Computed values

gas-phase reaction WO(NH₂)₃F + NH₃ → WO(NH₂)₄ + HF / ωB97X-D3(BJ) / newly formed W–N bond distance in product 1 1.98 Å / Mayer bond order between the newly bonded W and N atoms in the first product 1.19 / q_W (Hirshfeld, product 1) 0.76 e / newly formed H–F bond distance in product 2 0.93 Å / Mayer bond index for the H-F bond formed in the second product 0.97